Task: estimate the r2SCAN meta-GGA result for CsNb<sub>30</sub>C<sub>15</sub>O<sub>6</sub> (P-31m) (face: (2 -1 5)).
Answer: fractional {2−15} facet area of the equilibrium crystal shape (ECS) 22 %